cubic IrNi<sub>7</sub> in Fm-3m, cubic
functional: WC
net magnetic moment: 0.50 μB per atom

hexagonal TiCr<sub>2</sub>AlC<sub>2</sub> in P6<sub>3</sub>/mmc, hexagonal, under 5 GPa pressure
functional: OFR2
net magnetic moment: 0.34 μB per atom